First-principles data

Ba₃O(O₂)₂ [I4/mmm, #139] by r²SCAN -> E_form -2.23 eV per atom
MoAs2Te2 [P3] by HSE -> calculated direct gap E_g^dir 1.28 eV, calculated energy gap including spin-orbit interaction 1.10 eV